Simulation summary

Mn6IrGe (Fm-3m) by DFT (r2SCAN) => heat of formation -0.21 eV atom⁻¹
Cs2Ag2TiS4 (P42/mcm) by DFT (PBE) => calculated density 4.20 g/cm3, energy relative to competing phases -46 meV per atom, cohesive energy (E_coh) 3.70 eV atom⁻¹
Ag3F8 (P-1) by r²SCANh => calculated minimum direct band gap 1.96 eV, calculated density 5.10 g/cm3
BiBr3 (C2/m) by r²SCAN+D4 => calculated density 5.14 g/cm3, energy relative to competing phases -320 meV per atom; vs lab value: BiBr3 (P21/c): density = 5720 kg/m³ (298 K)
Os2O5 (C2/c) by DFT (r2SCAN) => calculated minimum direct band gap 0.13 eV
Ra2SrTeF4 (P4/mmm) by r²SCANh => heat of formation -3.64 eV atom⁻¹
type-a KCuF3 by hybrid DFT (HSE06) => calculated minimum direct band gap 4.60 eV, calculated density 3.83 g/cm3
Mn2WBr7 (C2/m) by r²SCAN+U+rVV10 => max. atomic moment 4.55 μ_B, saturation magnetization 0.51 T
NiAs-type TiSb (P63/mmc) by PBEsol+DMFT at 600 K with a fixed double counting, paramagnetic => ratio of the DMFT effective mass to the band mass 1.3, Sommerfeld constant per formula unit calculated within DMFT 6.6 mJ/(mol K²), largest single-axis instantaneous local moment from dynamical mean-field theory 1.66 μ_B, largest dynamically screened local magnetic moment along a single axis in the paramagnetic phase (DMFT) 0.3 μ_B
Cr2VWO8 (C2/m), transition: Curie by PBE+U fit to orders, Monte Carlo => T_C (energy-mapping method) 120 K
SmSI (Pmmn) by DFT (PBE) => heat of formation -1.82 eV atom⁻¹
Mg5ZnAs4 (P3m1) by hybrid DFT (HSE06) => calculated band gap 1.22 eV
KLiO (P4/nmm) by DFT (r2SCAN) => magnetic moment per atom 0.00 μB per atom
SrPt2Hg2 (I4/mmm) by DFT (PBE) => heat of formation -0.44 eV atom⁻¹
YPaO4 (P4/mmm) by DFT (r2SCAN) => calculated minimum direct band gap 3.09 eV
AcTaO4 (I4_1/a) by DFT (r2SCAN) => magnetic moment per atom 0.00 μB per atom